DFT results

formula  case  functional  remark  result
short-circuited W(110)/Hf₀.₅Zr₀.₅O₂(001)/W(110) capacitor with a polar Pca2_1 film  8 cation planes thick, ordered alloy, bcc W strained to fit the film, abrupt single-domain model, polarization counted from cubic fluorite, with Ru in place of the metal of the electrode's first plane at its top interface, polarized away from the top interface, at the interface that the polarization points toward  r2SCAN+rVV10  not checked against measurements  areal density of contacts from the film's O to the electrode's W 8.8 per nm²; shortest length of contacts from the film's O to the electrode's W 2.02 Å; mean length of contacts from the film's O to the electrode's W 2.09 Å; areal density of contacts from the film's Zr to the electrode's W 15.1 per nm²; shortest length of contacts from the film's Zr to the electrode's W 2.83 Å; mean length of contacts from the film's Zr to the electrode's W 3.27 Å
polar Pca2₁ ZrO₂ with cation-site fractions of 6.25% Zn and 6.25% Mo  zero external stress, one Zr₂₈Zn₂Mo₂O₆₄ SQS supercell, one domain, index 1 for the long axis and 3 for the polar axis, pointing along P relative to fluorite  HSE06 hybrid DFT  not checked against measurements  piezoelectric constant d33 -2.5 pm/V; piezoelectric constant d31 -12.3 pm/V; piezoelectric constant d32 -3.5 pm/V; piezoelectric constant d15 -8.4 pm/V; piezoelectric constant d24 8.3 pm/V; piezoelectric constant d33,f of a clamped film (along c) -5.43 pm/V
reaction Si3H8* → SiH3SiH2* + SiH3* on Ru/Si-terminated CsCl-type RuSi(110) precovered with 3.1 PF3 per nm²  supercell area of 0.97 nm²  harmonic transition-state theory on r2SCAN+rVV10//rev-vdW-DF2  the same calculation in rev-vdW-DF2 missed its lab check on clean surfaces' barriers; the saddle has no imaginary mode on a rigid slab; the barrier may be too low, as DFT didn't follow the whole path  log10 of the reaction probability per collision from the gas (300 °C, if the layer doesn't block it) 0.0
Al₂O₃/cation-terminated In₀.₅Ga₀.₅As(001)  O atom (bonded to 1 Si at 1.70 Å, 1 Al at 1.88 Å and 1 In at 2.36 Å; bonded to the added Si; 0.4 Å into the amorphous Al2O3 from the interface) at a Ga dangling bond (backed by two As and one O) with Si in place of the Ga (charge 0; 0.2 Å into the In0.5Ga0.5As from the interface) in a stack  HSE06 ΔSCF  atoms' shifts narrowly missed their lab check; one small model of the interface; the alloy is an ordered stand-in  core-level O 1s binding-energy shift (relative to the mean line inside the amorphous Al2O3 without the defect) -0.18 eV